Crystal & Symmetry & System & Functional & Remark & Result \\
\hline
an adlayer of atomic P on Rh(100) & - & 1.16 nm² cell & rev-vdW-DF2 & - & work function (6.0 per nm²) 5.28 eV; mean Bader charge per adsorbate (6.0 per nm²) 0.11 e; work function (7.7 per nm²) 5.29 eV; mean Bader charge per adsorbate (7.7 per nm²) 0.13 e; work function (8.6 per nm²) 5.34 eV; mean Bader charge per adsorbate (8.6 per nm²) 0.14 e \\
Mg grain boundary diffusion along the Σ9 (221)[1$\bar{1}$0] symmetric tilt boundary in fcc Cu & - & - & DFT-PBEsol & the same calculation in r2SCAN missed its lab check & migration barrier of the pair of substitutional Mg and a vacancy on Cu sites (along [1-10]) 0.84 eV; migration barrier of the pair of substitutional Mg and a vacancy on Cu sites (along [11-4]) 1.34 eV \\
amorphous indium zinc oxide with an atomic In:Zn ratio of 1:2 & - & O atom (bonded to 1 In and 3 Zn; 3.46 Å from the defect) at an O vacancy (charge 0; the missing O was bonded to 2 In and 2 Zn; nearest metals Zn at 1.5 Å, Zn at 1.6 Å, In at 2.3 Å, In at 2.6 Å and Zn at 2.9 Å) & LAK on r2SCAN geometries & such values missed their lab check; a learned potential made the glass & quadrupole coupling C_Q of ¹⁷O 1.91 MHz \\
beta-Si$_3$N$_4$ & No. 176 & Si$_{\mathrm{N}}$–Mg$_{\mathrm{Si}}$ complex, lowest-energy structure taken separately for each charge & hybrid DFT (HSE06) & its two charges lie on unlike sites or axes; not checked against measurements & transition level above the valence band top at a hydrostatic volume change of -1.5% (+3/+1) 2.203 eV; transition level above the valence band top at a hydrostatic volume change of +1.5% (+3/+1) 2.171 eV; transition level above the valence band top at -2% biaxial strain in the (001) plane (+3/+1) 2.146 eV; transition level above the valence band top at +2% biaxial strain in the (001) plane (+3/+1) 2.212 eV; transition level above the valence band top at -1% strain under uniaxial stress along [100] in the most favourable orientation (+3/+1) 2.207 eV; transition level above the valence band top at +1% strain under uniaxial stress along [100] in the most favourable orientation (+3/+1) 2.193 eV \\
the reaction Ru(CO)4* → Ru(CO)3* + CO* on Ru/Si-terminated CsCl-type RuSi(110) precovered with 4.1 CO per nm² & - & 0.97 nm² cell & harmonic transition-state theory on optB88-vdW//rev-vdW-DF2 & the same calculation in rev-vdW-DF2 missed its lab check on clean surfaces' barriers; it may split as it lands; the barrier may be too high, as the path starts above the reactants' lowest state; the saddle has no imaginary mode on a rigid slab; may be too fast, as any rise to the separated fragments isn't counted & log10 of the forward rate constant in s⁻¹ (200 °C) 9.3; log10 of the forward rate constant in s⁻¹ (300 °C) 9.8; log10 of the forward rate constant in s⁻¹ (400 °C) 10.2 \\
rutile GeO2 & P42/mnm & Pd on Ge's site, charge -1, spin 1/2, about C2h symmetry & r2SCAN on HSE06 geometries & - & net spin on all the Ge atoms 0.03 electrons; net spin on all the O atoms 0.32 electrons; net spin on all the Pd atoms 0.66 electrons \\
gaseous Fe(C20H28) (C20H28 has SMILES CC(C)(C)C([c-]1cccc1)C([c-]1cccc1)C(C)(C)C) & - & from the crystal with space group Pbca, 8 formula units per primitive cell & rev-vdW-DF2 & - & dipole moment 0.65 D; mean Fe-C bond length 2.022 Å \\
tetragonal (P42/nmc) HfO2 with La on 6.25% of the cation sites and P on 6.25% of the cation sites & - & stress-free, one quasi-random Hf28La2P2O64 cell & r2SCAN+rVV10 & the tetragonal cell is distorted, and is tetragonal only on average; the cell is held, and may deform if free & mean Born effective charge of La 4.26 e; mean Born effective charge of Hf 5.22 e; mean Born effective charge of P 4.08 e; mean Born effective charge of O -2.55 e \\
Bi3SbTe6 & R-3m & interstitial As, an ordered alloy & G0W0 from r2SCAN + r2SCAN+rVV10 relaxation energies & a lower state may be missing; spin-orbit coupling matters here, and is left out; not converged with the cell's size; not checked against measurements & transition level above valence band (+1/-1) 0.45 eV \\
a shorted capacitor of polar (Pca21) Hf0.5Zr0.5O2 (001) between Mo(110) electrodes & - & 8 cation planes thick, ordered alloy, bcc Mo strained to fit the film, abrupt single-domain model, polarization counted from cubic fluorite, with Mg in place of all the outermost cations and 1 O removed for each outermost cation at its top interface, polarized away from the top interface, planes counted from the interface that the polarization points away from & r2SCAN+rVV10 & not checked against measurements; the film became distorted at an interface & mean cation Bader charge in cation plane 7 2.66 e; mean cation Bader charge in cation plane 8 2.30 e \\
Sb on Ta's site in amorphous Ta40W35Si25 & - & mean over sites & PBEsol on r2SCAN geometries & not checked against measurements; a learned potential made the glass; only 1 site gave a value; sites were chosen for an easy hop of the host's atom & binding energy to a neighbouring Ta vacancy (positive if they attract) 0.65 eV; barrier to hop into a neighbouring Ta vacancy 0.05 eV; activation energy of the vacancy hop relative to Ta's own (barrier difference less binding) -1.01 eV \\
freestanding (100)-oriented ZrO$_2$ thin film 6 cation layers thick, cut from the ferroelectric orthorhombic Pca2_1 phase & - & polar axis along c, 2 O replaced by NH on each surface per 26 Å² cell & r2SCAN+rVV10 & not checked against measurements; the bare film is only metastable; sensitive to the arrangement of H & change in ionisation energy from the bare film (from the bulk band edge, mean of both faces) -1.85 eV \\
gas-phase dissociation GaCp3⁻ → GaCp2 + Cp⁻ & - & - & ωB97M-V//ωB97X-D3(BJ) & not checked against measurements & dissociation energy at 0 K 1.53 eV \\
InAlP2 & P-4m2 & Gd on In's site & hybrid DFT (HSE06) & - & only stable charge 0.00 e \\
chlorine-doped 2H-WS$_2$ (P63/mmc) at a doping level of 7.7×10²⁰ atoms/cm³ (2.08% S-site substitution) & - & bulk van der Waals crystal, ordered neutral dopants, lattice fixed at undoped-host r2SCAN+rVV10 values, 3m site & r2SCAN on r2SCAN+rVV10 geometries & not checked against measurements; another form is close in energy, and other methods may prefer it & change from spin-orbit coupling in the Fermi level's depth in the band (undoped host with as many electrons in rigid bands) -0.007 eV \\
amorphous Ga2O3 & - & O atom (bonded to 3 Ga; 3.68 Å from the defect) at an O vacancy holding one H (charge -1; as H on metal; the missing O was bonded to 3 Ga; nearest metals Ga at 1.4 Å, Ga at 1.5 Å, Ga at 2.6 Å, Ga at 2.8 Å and Ga at 3.4 Å) & DFT (r2SCAN) & such values missed their lab check; a learned potential made the glass; the structure isn't a minimum in HSE06; metals trap two of the electrons & quadrupole coupling C_Q of ¹⁷O 4.04 MHz; field-gradient asymmetry η 0.52 \\